LDA predicts that TiMo₅Ge₂ (titanium molybdenum germanide) (P4̄m2, #115) has a density of states within about 0.2 eV of the Fermi energy of 0.479 states/eV per atom.

PBEsol gives NbPt₂Co intermetallic (P4/mmm, #123) a density of states within about 0.2 eV of the Fermi energy of 0.429 states/eV per atom, an average electron speed at the Fermi level of 2.788 10⁵ m/s, a Voigt–Reuss–Hill shear modulus of 137.4 GPa, a Young's modulus E in the Hill approximation of 353.5 GPa, an elastic stiffness coefficient c11 of 413.6 GPa and an elastic stiffness coefficient c12 of 217.3 GPa.

MS1 predicts that TiSn₂S₂Te₂Se₂ (C2/m, #12) (remark: doubtful) has a density of states within about 0.2 eV of the Fermi energy of 0.230 states/eV per atom.

LDA gives Ga₃AlPBi₃ (Pmm2, #25) a density of states within about 0.2 eV of the Fermi energy of 0.056 states/eV per atom.

PBEsol predicts that IrPtGe₂Si₂ (R3̄m, #166) (-1.2% (0001) biaxial strain) has a density of states within about 0.2 eV of the Fermi energy of 0.215 states/eV per atom and a ⟨σ∥⟩ (tension positive) of -2.632 GPa.

PBEsol gives CuO (copper monoxide) (P3m1, #156) a density of states within about 0.2 eV of the Fermi energy of 1.171 states/eV per atom.

PBEsol predicts that Ce2CoGe (P21/m) has a density of states within about 0.2 eV of the Fermi energy of 1.753 states/eV per atom.

r2SCAN gives Cu₃Ni₃C₂ (copper nickel carbide) (R32, #155) a density of states within about 0.2 eV of the Fermi energy of 0.403 states/eV per atom.